Calculated properties

LDA on PBEsol geometries run on AlMo₃ (space group Pm3̄n, #223), Al randomly substituted for Mo, 8% of Mo sites, equivalent to 6.2 per 100 total lattice sites finished: N(EF) = 0.48 states/(eV atom)